At the r2SCAN with independent particles and HSE06's gap, where absorption reaches 1 per μm level, CsH$_{4}$K$_{3}$Pd$_{2}$ in P4/mmm (gap: HSE06, wavelength: 589, thickness: 500) (remark: by direct transitions alone, 0.42 eV above the indirect gap) shows a photon energy at which the absorption coefficient reaches 1 μm⁻¹ of 1.84 eV.

According to DFT (r2SCAN), CdCuMnSe$_{6}$ in Pc has a magnetic moment per atom of 0.00 μ_B/atom.

According to DFT (PBE), ordered K$_{0.4}$Na$_{1.6}$O in I4/mmm has a mean atomic volume of 15.6 Å3/atom.

At the r2SCAN+U level, CuMnO(PO4) in C2/c shows a maximum local magnetic moment of 3.40 μB, a magnetisation μ$_{0M}$ of 0.40 T and a lowest energy among non-FM spin configurations, referenced to FM of -17 meV per magnetic atom.

At the r2SCAN+rVV10 level, Lu(IO3)(SO4) in P-1 shows a mean atomic volume of 14.2 Å3/atom.

At the DFT (r2SCAN) level, B$_{4}$Mg$_{2}$Ni$_{5}$ in Fmmm shows an E$_{f}$ of -0.23 eV atom⁻¹.

According to rev-vdW-DF2, AgAuCl$_{4}$ in P2$_{1}$/c has a computed E$_{g}$ of 0.49 eV.

At the hybrid DFT (HSE06) level, S$_{2}$TlY in P6$_{3}$/mmc shows a magnetic moment per atom of 0.00 μ_B/atom.

According to DFT (r2SCAN), CoCs$_{2}$S$_{3}$ in C2/m has a magnetic moment per atom of 0.00 μ_B/atom.

According to r2SCAN+rVV10, Ni$_{2}$Te in Cmcm (remark: the magnetic order is undecided) has a magnetic moment per atom of 0.00 μ_B/atom.

At the DFT (r2SCAN) level, Zr3V2Ge3B in P63/mcm shows a maximum local magnetic moment of 1.55 μB, a magnetisation μ$_{0M}$ of 0.00 T, an abs((N_↑ − N_↓)/(N_↑ + N_↓)) at E$_{F}$ of 0.0 % and a lowest energy among non-FM spin configurations, referenced to FM of -85.7 meV per magnetic atom.

According to DFT (PBE), B$_{8}$Nb$_{3}$ in Fmmm has a shear modulus G of 219 GPa and a Young's modulus (Y) of 510 GPa.

According to r2SCAN+rVV10, NaCuO in I4/mmm has a magnetic moment per atom of 0.00 μ_B/atom.

According to diffusion Monte Carlo on cohesion (with LDA's fixed nodes), CaMg$_{5}$O$_{12}$Te$_{2}$ in P1 has a cohesive energy E$_{coh}$ from diffusion quantum Monte Carlo of 4.62 eV atom⁻¹.

At the r2SCAN+rVV10 level, Bi$_{25}$Cl$_{27}$O$_{24}$ in P1 (treated as non-magnetic) shows an E$_{f}$ of -1.47 eV atom⁻¹.

According to DFT (r2SCAN), B$_{3}$Li in R-3m has an E$_{f}$ of -0.23 eV atom⁻¹.

At the hybrid DFT (HSE06) level, Li$_{4}$O$_{4}$Pb in P-43m shows a computed E$_{g}$ of 3.18 eV.

According to DFT (PBE), ErV2Ga4 in I4/mmm has a K$_{0}$ of 115 GPa.

At the DFT (r2SCAN) level, Fe$_{2}$O$_{5}$Sr in Pbam shows an E$_{f}$ of -1.95 eV atom⁻¹.

According to PBE against the same mixture, FeNaO$_{6}$Pd$_{2}$ in C2/m (compare: mixture) has an energy above the competing phase assemblage with the Perdew-Burke-Ernzerhof functional of 16 meV per atom.

At the DFT (PBE) level, B$_{2}$NdRe$_{2}$ in Fddd shows a density ρ of 11.49 g/cc and an electronic density of states at the Fermi level N(E$_{F}$) of 0.59 per eV per atom.

According to DFT (r2SCAN), Hf3Ta2Si3N in P63/mcm has a density ρ of 12.00 g/cc, a cohesive energy per atom of 7.06 eV atom⁻¹ and an electronic density of states at the Fermi level N(E$_{F}$) of 0.49 per eV per atom.

At the DFT (r2SCAN) level, CuInNiTi in F-43m shows a magnetic moment per atom of 0.00 μ_B/atom.

According to r2SCAN+U, ZnMn4Fe2O7 in C2 has a density ρ of 5.70 g/cc and an energy relative to competing phases of 39 meV per atom.